Calculated properties

Calculations on Rb3HgMn2Br9 (P-3m1, no. 164) with hybrid DFT (HSE06) yield a calculated E_gap of 1.9 eV.

With DFT (r2SCAN), we obtain for LiPN2 (P43212) a distance between the nearest phosphorus and nitrogen atoms of 1.63 angstrom and a distance between the nearest lithium and nitrogen atoms of 2.05 angstrom.